Simulation summary

Within DFT-HSE06, triclinic In2SnTe5 (P1) is found to have a calculated energy gap of 0.68 eV.

Within AM05, hexagonal LiBeAs (P6_3mc) is found to have a calculated energy gap of 1.26 eV.

Within DFT-HSE06, monoclinic Mg2CdZnO4 (Cm) is found to have a calculated energy gap of 2.96 eV.

Within HSE12, tetragonal Pt2Ge (I4/mmm) (on the lattice of Pt2Si) is found to have a calculated energy gap of 0.00 eV.

Within HSE12s, monoclinic Ta2Nb3W (Cm) is found to have a calculated energy gap of 0.00 eV.

Within WC, kesterite CZTS is found to have a calculated energy gap of 0.15 eV.

Ga4AlAs5 (I-4m2) was studied in DFT-HSE06, where its calculated energy gap equals 1.54 eV. When Al0.2Ga0.8As (alloy, F-43m) is measured, the band gap is 1.76 eV (film, low temperature, -400 mV bias, photocurrent onset).

cubic RhCu2 (Fd-3m) was studied in DFT-PBEsol, where its calculated energy gap equals 0.00 eV.

Within DFT-r2SCAN, Zr2AgAl (P4/mmm) (+1.5% uniaxial strain along [110], other dimensions held) is found to have a calculated energy gap of 0.00 eV.

tetragonal ZnAlBO4 (I-4) (+1.6% biaxial strain in the (001) plane, other dimensions held) was studied in DFT-HSE06, where its calculated energy gap equals 5.77 eV.

Within HISS, Co3Si (Pm-3m) (+1.5% biaxial strain in the (111) plane) is found to have a calculated energy gap of 0.00 eV. In the lab, unstrained Co3Si (phase not stated) shows a band gap of 0 eV (metallic, no gap).

tetragonal Ta2NbMo3 (P4/mmm) was studied in PBEsol+DMFT, where its calculated energy gap equals 0.00 eV.

Within DFT-HSE06, rhombohedral strontium hexafluorotitanate (R-3m) is found to have a calculated energy gap of 6.64 eV.

Within DFT-HSE06, Sr3SSe2 (P-3m1) is found to have a calculated energy gap of 3.14 eV.

tetragonal Ag2MnSnSe4 (I-42m) was studied in DFT-HSE06, where its calculated energy gap equals 0.80 eV.

monoclinic Rb4AuI2Cl (P2/m) (on the lattice of Cs4AuI2Cl) was studied in HISS, where its calculated energy gap equals 3.86 eV.